Simulation summary

r2SCAN gives an O atom (neighbours Ga at 1.81 Å (which has 4 O), Zn at 1.92 Å (4 O), Zn at 1.98 Å (5 O); 2.43 Å from the defect) at interstitial H (charge 0; as H on metal; nearest metals Zn at 1.7 Å, Zn at 1.8 Å, Ga at 2.9 Å, Ga at 3.0 Å and In at 3.1 Å) in a-InGaZnO (In:Ga:Zn = 1:4:1) (remark: a learned potential made the glass; the structure isn't a minimum in HSE06; this form is never the stable one in HSE06) an isotropic component of the ¹⁷O hyperfine tensor of -36.1 MHz, an oxygen-17 principal hyperfine parameter A of smallest magnitude of -14.9 MHz, an intermediate-magnitude principal component of the oxygen-17 hyperfine interaction of -15.0 MHz and an oxygen-17 principal hyperfine parameter A of largest magnitude of -78.4 MHz. HSE06 on r²SCAN geometries predicts that an O atom (neighbours Ga at 1.84 Å (which has 3 O), Zn at 2.03 Å (4 O), Zn at 2.11 Å (4 O), In at 2.32 Å (5 O); 2.86 Å from the defect) at an O vacancy (charge +1; the missing O was bonded to 2 In, 1 Ga and 1 Zn; nearest metals Ga at 2.1 Å, In at 2.2 Å, In at 2.5 Å, Zn at 2.5 Å and In at 3.5 Å) in a-InGaZnO (In:Ga:Zn = 5:1:3) (remark: not checked against measurements; a learned potential made the glass; the structure isn't a minimum in HSE06; it may ionize in a larger cell; this form is never the stable one in HSE06) has an isotropic component of the ¹⁷O hyperfine tensor of -70.4 MHz, an oxygen-17 principal hyperfine parameter A of smallest magnitude of -59.5 MHz, an intermediate-magnitude principal component of the oxygen-17 hyperfine interaction of -60.1 MHz and an oxygen-17 principal hyperfine parameter A of largest magnitude of -91.7 MHz. LAK on r²SCAN geometries gives an O atom (neighbours Zn at 1.95 Å (which has 4 O), Zn at 2.03 Å (4 O), Zn at 2.04 Å (3 O), Zn at 2.19 Å (5 O); 2.46 Å from the defect) with the most spin in its sphere at interstitial H (charge 0; as H on metal; nearest metals Zn at 1.7 Å, Zn at 1.8 Å, Zn at 2.1 Å, Ga at 3.3 Å and Ga at 3.5 Å) in amorphous gallium-zinc oxide (2:1 Ga:Zn) (remark: a learned potential made the glass; this form is never the stable one in HSE06) an isotropic component of the ¹⁷O hyperfine tensor of -39.0 MHz, an oxygen-17 principal hyperfine parameter A of smallest magnitude of 3.0 MHz, an intermediate-magnitude principal component of the oxygen-17 hyperfine interaction of 3.0 MHz and an oxygen-17 principal hyperfine parameter A of largest magnitude of -123 MHz. HSE06 on r²SCAN geometries gives an O atom (neighbours Zn at 1.92 Å (which has 5 O), Zn at 2.00 Å (4 O), In at 2.09 Å (6 O), In at 2.51 Å (6 O); 2.52 Å from the defect) at interstitial H (charge 0; as H on metal; nearest metals Zn at 1.7 Å, In at 2.1 Å, In at 2.7 Å, In at 3.1 Å and Ga at 3.3 Å) in amorphous InGaZnO$_{4}$ (a-InGaZnO$_{4}$) (remark: a learned potential made the glass; the structure isn't a minimum in HSE06; this form is never the stable one in HSE06) an isotropic component of the ¹⁷O hyperfine tensor of -31.7 MHz, an oxygen-17 principal hyperfine parameter A of smallest magnitude of -13.5 MHz, an intermediate-magnitude principal component of the oxygen-17 hyperfine interaction of -13.6 MHz and an oxygen-17 principal hyperfine parameter A of largest magnitude of -68.1 MHz.